DFT results

[LDA] GaAl5P4Sb2 [Cm, #8], at the lattice parameters of GaAl5P4As2: mean electron mass = 0.33 electron masses
[r2SCAN] PbZn4Te5 [R-3m, #166], at a pressure of 3 GPa: change in volume = -4.685 %
[PBEsol] cubic perovskite SrNbO3 [Pm-3m], +2% biaxial strain in the (001) plane: density of states within about 0.2 eV of the Fermi level = 0.248 states/eV per atom, mean in-plane stress, positive in tension = 7.232 GPa
[r2SCAN] Pb2NaCuS2F2 [P-4m2]: energy of formation = -1.3 eV per atom
[rVV10] C20H14P2O2 [P-1, #2]: density = 1.496 g/cm³, mean distance to the nearest neighbour = 1.181 Å, lattice constant a = 7.548 Å, lattice constant b = 8.968 Å, lattice constant c = 12.69 Å, mean distance from the P site to its 2 nearest neighbours = 1.756 Å
[GLLB-SC] MgMoN2 [P63/mmc]: hole mass (harmonic mean over directions) = 0.450 m_e
[GFN1-xTB (tight binding)] TiO2(B) [C2/m, #12], +0.5% [100] uniaxial strain (remark: doubtful): mean electron mass = 2.46 electron masses [expt.: unstrained TiO2 (anatase, I41/amd): electron mass 1 m_e (approximate)]
[SOGGA] Cs2MgPb [Cmcm, #63]: lowest optical phonon at the zone centre (negative if imaginary) = 31.06 cm⁻¹
[r2SCAN] Ta5W4Ru [P4/mmm, #123]: volume = 17 Å³ per atom
[SCAN] TlInF6 [R-3], on the lattice of BiInF6: computed band gap = 3.2 eV
[r2SCAN] Ta5In3 [Cmmm]: density of states within about 0.2 eV of the Fermi level = 0.523 states/eV per atom
[SCAN] AgSnAs [C2]: density of states within about 0.2 eV of the Fermi level = 0.169 states/eV per atom
[rev-vdW-DF2] 3R-InSe, biaxially strained by -1.2% in the (10-10) plane: energy relative to the unstrained cell = 1.450 meV/atom, mean in-plane stress, positive in tension = -0.641 GPa
[AM05] Pb3ZrTiSnO9 [Cm, #8], -1.5% biaxial strain parallel to (010), zero out-of-plane strain: hole mass (harmonic mean over directions) = 0.654 m_e
[r2SCAN] MoSn2 [Fddd, #70]: lattice constant a = 5.529 Å, lattice constant b = 9.602 Å, lattice constant c = 18.86 Å, density = 8.848 g/cm³, mean distance to the nearest neighbour = 2.832 Å
[PBEsol] Nb6GaBi [Pm-3, #200] (remark: without LO-TO splitting): top optical phonon = 197 cm⁻¹